Q: What does r²SCAN give for N_i in ordered Hf0.5Zr0.5O2 (Pc) (-1 charge state, polar o-phase, Hf and Zr ordered on alternate (001) planes, O site with O–Zr = 2.04–2.16 Å (×2) and O–Hf = 2.13 Å (×1)) (remark: such values missed their lab check, which had only other elements)?
A: The Zr 3d XPS binding energy shift from the pristine host (initial-state approximation, one atom 2.0 Å away from the defect center) is -0.24 eV and the Zr 3d XPS binding energy shift from the pristine host (initial-state approximation, one atom 2.1 Å away from the defect center) is -0.18 eV.